{"compound": "clean W(110) surface", "system": "full inhibitor layer of hexafluoroacetylacetone (enol) (bound by Hhfac → C5HO2F6* + ½ H2), inhibitor coverage 2.0 nm⁻² (molecules), 1.48 nm² cell", "method": "r²SCAN+rVV10", "mean length of the O-W bonds to the surface [Å]": 2.13, "mean length of the C-W bonds to the surface [Å]": 2.33, "mean length of the F-W bonds to the surface [Å]": 2.45, "mean Bader charge of a molecule's largest adsorbed fragment [e]": -2.18, "change in the cell's dipole moment from the uninhibited surface (positive if its positive end points outward) [e Å]": -0.23}